LaYNi$_4$As$_4$ [P4/mmm] | r2SCAN | E$_f$: -0.86 eV per atom
Be$_2$Al$_8$SiO$_{16}$ [R3m] | r2SCAN | crystal density: 3.67 g/cc | signed distance to the hull of all other phases (positive above): 75 meV/atom | cohesive energy of the solid: 6.37 eV per atom
Lu$_2$TeS$_2$ [Immm] | r2SCAN+rVV10 | crystal density: 6.49 g/cc | signed distance to the hull of all other phases (positive above): 10 meV/atom | cohesive energy of the solid: 5.63 eV per atom
TaVCo$_2$Si$_2$ [Pmc2$_1$] | r2SCAN | magnetization M: 0.00 Bohr magnetons per atom
ZnTiWO$_6$ [P1] | HSE06 | calculated electronic band gap: 4.86 eV
Ce$_2$O$_2$Se [I4/mmm] | HSE06 | calculated electronic band gap: 2.51 eV
TlPrTe2 [R-3m], carriers: electrons | PBEsol, with HSE06's band energies | m*$_{DOS}$ (electrons, HSE06 bands): 1.86 m₀
Be$_2$Si$_9$S$_{20}$(100) slab [I$\bar{4}$2m] | r2SCAN | surface energy: 0.07 J/m^2
KMoO2 [R-3m] | r2SCAN+U | crystal density: 5.03 g/cc | signed distance to the hull of all other phases (positive above): 5 meV/atom
Cd$_3$BeS$_4$ [I$\bar{4}$2m] | HSE06 | atomic volume: 22.1 Å³/atom
Cu3RuO6 [R-3] | r2SCAN | incompressibility: 172 GPa
TiTaC2 [I41/amd] | r2SCAN | intrinsic resistivity at 300 K: 16.5 μΩ·cm
Ta$_2$NbB$_2$ [P4/mbm], start: r²SCAN | G0W0@r2SCAN | inelastic lifetime τ of 2 eV electrons in the G0W0 approximation: 17.9 fs | electron inelastic mean free path λ at 2 eV in the G0W0 approximation: 10.7 nm | inelastic lifetime τ of 2 eV holes in the G0W0 approximation: 9.1 fs | G0W0 hole inelastic mean free path at 2 eV: 2.8 nm | electron inelastic mean free path λ at 5 eV in the G0W0 approximation: 1.0 nm
NaAgSnS3 [Cc], gap: G0W0, wavelength: 193, period: 100, width: 30, height: 150 | Meep, on r2SCAN with the gap of G0W0@r2SCAN | polarization extinction ratio (PER) of the wire grid at 193 nm: 42.9 dB | wire-grid polarizer transmittance at 193 nm: 27 %
CdZnInOF₅ [Cmm2] | r2SCAN+rVV10 | calculated electronic band gap: 2.03 eV
ordered CsSn$_{0.5}$Ge$_{0.5}$ [I$\bar{4}$c2], temperature: 300 | r2SCAN | lattice thermal conductivity along the most conductive direction at 300 K (BTE, r2SCAN): 0.21 W/mK | r2SCAN-BTE orientationally averaged lattice thermal conductivity at 300 K in the isotopically pure limit: 0.20 W/mK | four-phonon scattering fraction for heat-carrying modes at 300 K from the Boltzmann transport equation with r2SCAN: 16.4 % | phonon MFP at 50% of cumulative κ$_L$ at 300 K from the Boltzmann transport equation with r2SCAN: 9.6 nm | lattice thermal conductivity κ$_a$ at 300 K from r2SCAN BTE calculations: 0.21 W/mK | κ$_{ph}$(300 K) parallel to b from the Peierls–Boltzmann equation at the r²SCAN level: 0.21 W/mK
YTiRuO$_6$ [P2/c] | HSE06 | calculated smallest direct band-gap energy E$_g$,dir: 2.71 eV | calculated E$_{gap}$ with SO coupling: 2.65 eV | crystal density: 5.10 g/cc | signed distance to the hull of all other phases (positive above): 1 meV/atom
FeSbO$_3$ [Cmc2$_1$] | a switching path (energies and Berry phases in r2SCAN+U) | ideal switching field: 40.4 MV/cm
β-MoGe$_2$ | r2SCAN | root-mean-square band velocity at E$_F$: 5.14 10⁵ m/s | plasma frequency ω$_p$ along a: 2.01 eV | ω$_p$,b: 2.01 eV | plasma frequency ω$_p$ along c: 2.57 eV
Ni$_3$MnO$_4$ [Cmmm] | r2SCAN+U | crystal density: 6.40 g/cc | signed distance to the hull of all other phases (positive above): 15 meV/atom
KGaSe2 [I-4m2] | r2SCAN | calculated Kane energy E$_P$ of the lowest direct interband transition: 1.99 eV
TaMo [P4/nmm], (101) surface | r2SCAN | surface energy: 3.23 J/m^2
CoNi4Zn2Si8 [R-3m], spin-orbit: if heavy | linear response in r2SCAN | electron-phonon coupling constant: 0.43
PaS [Fm$\bar{3}$m] | r2SCAN | E$_f$: -1.73 eV per atom
ordered CdSe$_{0.8}$S$_{0.2}$ [P3m1] | r2SCAN+rVV10 | incompressibility: 55 GPa
Au2In4Bi [R-3m] | r2SCAN | incompressibility: 64 GPa
Mo3C2 [C2/m] | LDA | shear modulus of elasticity: 164 GPa | Young's modulus of elasticity: 407 GPa
Li$_3$Be$_3$As$_2$P [Cmcm] | r2SCAN | E$_f$: -0.58 eV per atom
Ba$_2$Pb(331) slab [Fm$\bar{3}$m] | r2SCAN | surface energy: 0.41 J/m^2
2H-AuAlO$_2$ [P6$_3$/mmc], carriers: holes | PBEsol, with HSE06's band energies | acoustic scattering fraction of the p-type resistivity ρ$_{ac}$/ρ (nearest 5%): 20 % | density of states effective mass m*$_d$ of holes from HSE06 bands: 4.39 m₀
YGeSbTe$_4$ [Cm] | r2SCAN | crystal density: 5.42 g/cc | signed distance to the hull of all other phases (positive above): 38 meV/atom | cohesive energy of the solid: 3.44 eV per atom
(NO)(BF4) [P212121], (102) surface | r2SCAN+D3 | surface energy: 0.29 J/m^2